AFE Pbca HfO2 containing substitutional N (3.12% of anion sites) and compensating O vacancies (1.56% of O sites), clamped to the polar phase's (001) plane at -2% biaxial strain, in its own lowest orientation, Hf32O61N2 cell; r2SCAN+rVV10; effective coordination number of Hf: 6.7; mean bond length of Hf: 2.132 Å; effective coordination number of O: 3.4; mean bond length of O: 2.130 Å; effective coordination number of N: 3.8; mean bond length of N: 2.115 Å